{"compound": "Pu", "space_group": "Fddd", "system": "(110) surface, 10.3 Å film", "method": "r2SCAN+SOC", "work function [eV]": 3.47}
{"compound": "(11-20)-oriented Cu3Ni surface", "space_group": "No. 187", "system": "film thickness 3.7 Å", "method": "DFT-PBEsol", "work function [eV]": 4.64}
{"compound": "HfIr2In", "space_group": "I4/mmm", "system": "(100) surface, 8.6 Å film", "method": "DFT-HSE06", "work function [eV]": 4.25}
{"compound": "(10-10)-oriented Bi2Hg surface", "space_group": "No. 164", "system": "film thickness 7.8 Å", "method": "v2-sregTM", "work function [eV]": 4.18}
{"compound": "Ba2Al", "space_group": "P-62m", "system": "(10-10) surface, 15.2 Å film", "method": "DFT (LDA)", "work function [eV]": 0.89}
{"compound": "(10-11)-oriented In6Ag7 surface", "space_group": "No. 166", "system": "film thickness 4.8 Å", "method": "DFT-HSE06", "work function [eV]": 4.11}
{"compound": "(100)-oriented NiTa8 surface", "space_group": "No. 139", "system": "film thickness 9.5 Å", "method": "DFT-r2SCAN", "work function [eV]": 3.83}
{"compound": "PdMoV2", "system": "(110) slab, thickness of about 11 Å, with substitution of the outermost Pd by Zn", "method": "DFT-r2SCAN", "work function [eV]": 4.74}